Simulation summary

Within r²SCAN, monoclinic Zn4MnOS4 (space group Cm, #8) is found to have a Bader volume averaged over Zn sites of 12.5 Å3, a Bader volume averaged over Mn sites of 13.5 Å3, a Bader volume averaged over O sites of 14.4 Å3 and a Bader volume averaged over S sites of 25.6 Å3.